DFT results

Task: estimate the HSE06 with spin–orbit coupling result for hole-type charge carriers in monoclinic Ba<sub>5</sub>O<sub>6</sub>Sr [#12].
Answer: 900 K Seebeck coefficient when doped to 1e+18 carriers per cubic centimeter 826 μV/K, 900 K Seebeck coefficient when doped to 1e+19 carriers per cubic centimeter 627 μV/K, 900 K Seebeck coefficient when doped to 1e+20 carriers per cubic centimeter 430 μV/K and 900 K Seebeck coefficient when doped to 1e+21 carriers per cubic centimeter 235 μV/K

Task: estimate the r2SCAN meta-GGA result for hexagonal AlLa<sub>3</sub>MgS<sub>7</sub> [#173].
Answer: largest thickness-shear coupling k² 17.4 %, highest transverse thin-film piezoelectric coefficient e<sub>31</sub>,f 1.26 C/m² and energy-harvesting figure of merit FOM_max 7.2 GPa

Task: estimate the r2SCAN meta-GGA result for double perovskite IrLa<sub>2</sub>O<sub>6</sub>Zn.
Answer: percentage change in lattice constant a for a volume change of 1% 0.21, per cent change in b-axis length for a unit-cell volume change of 1 per cent 0.51 and percentage change in lattice constant c for a volume change of 1% 0.26

Q: What does r2SCAN meta-GGA give for orthorhombic B<sub>3</sub>C<sub>2</sub>Nb<sub>4</sub> [#63]?
A: The frequency-pressure slope of the highest phonon mode is 4.0 cm-1/GPa, the mode Grüneisen parameter of the highest-frequency phonon is 1.52, the lowest mode gamma of vibrations at 50 cm-1 or higher is 0.9 and the bulk modulus B is 293 GPa.